{"compound": "Si(100)-(2×1), with one Cl on each dimer atom", "system": "one impact of a neutral 15 eV Ar atom, incident along the normal, aimed at a point 0.1 Å from the middle of the widest gap between the top atoms, on a line that passes 1.90 Å from Si 1.2 Å below the top and 0.15 Å from Si 2.5 Å below the top, slab at 0 K", "method": "r2SCAN molecular dynamics", "remark": "not checked against measurements; one trajectory, not a mean", "number of the slab's bonds left broken (between the atoms that remain, after relaxing)": 2, "number of new bonds in the slab (between the atoms that remain, after relaxing)": 0.00}
{"compound": "AlMe2Cl adsorbed on amorphous HfO2 with 6.7 OH per nm²", "system": "coverage 0.84 per nm², intact", "method": "RPBE-D3//r2SCAN+rVV10", "remark": "not checked against measurements; one small patch, and a learned potential made the glass", "adsorption energy relative to ½ [AlMe2Cl]2 [eV]": -1.24}
{"compound": "aqueous-phase reaction between H2O and Si(OH)(CH2SiH3)3 forming SiH3(CH3) and Si(OH)2(CH2SiH3)2", "system": "undissociated molecules at 1 mol/L in pure water, no explicit solvent", "method": "ωB97M-V/SMD//B3LYP-D4", "remark": "checked against only a few measurements", "reaction free energy at 25 °C [kJ/mol]": -98.0, "reaction electronic energy [kJ/mol]": -82.4}
{"compound": "reaction CN* → C* + N* on Si-terminated Mo3Si(110)", "method": "rev-vdW-DF2", "remark": "not checked against measurements", "reaction energy at infinite separation of the adsorbed species [eV]": 0.38}
{"compound": "a-InGaO (In:Ga = 1:1)", "system": "O atom (bonded to 3 Ga; 2.65 Å from the defect) at interstitial H (charge +1; as a hydroxyl; nearest metals Ga at 2.3 Å, Ga at 2.3 Å, Ga at 2.5 Å, Ga at 2.9 Å and In at 3.2 Å)", "method": "HSE06 on r2SCAN geometries", "remark": "such values missed their lab check; a learned potential made the glass", "¹⁷O NMR quadrupolar coupling parameter C_Q [MHz]": 5.73}
{"compound": "Σ5 (210) symmetric tilt grain boundary about the [001] axis in L12 Al3Sc, with Mo substituting for Al", "system": "0.89 solute atoms per nm²", "method": "PBEsol", "remark": "not checked against measurements", "ΔE_seg, most stable site, referenced to the like site in bulk Al3Sc (negative for binding) [eV]": -0.79}
{"compound": "isolated Cl adatom on an unsupported InSe monolayer", "method": "r2SCAN+rVV10 + spin-orbit coupling", "remark": "the same atoms are lower as another defect; such values missed their lab check", "(0/1−) acceptor level above the valence band [eV]": 1.29, "(0/1−) acceptor level below the conduction band [eV]": 0.75, "defect level ε(0/-1) with respect to the vacuum level [eV]": -4.95}
{"compound": "clean (110) surface of molybdenum", "system": "C atom (bonded to 2 O, and to 2 Mo of the surface) of intact adsorbed CO2, coverage 0.89 per nm²", "method": "r2SCAN+rVV10", "remark": "at best metastable, as a reacted form is lower", "bond length d(C-O) [Å]": 1.35, "smallest r(C–Mo) to a substrate atom [Å]": 2.10, "max. C-Mo bond length (adsorbate-substrate) [Å]": 2.22, "height above the topmost non-hydrogen atom of the adsorbate-free surface [Å]": 1.5}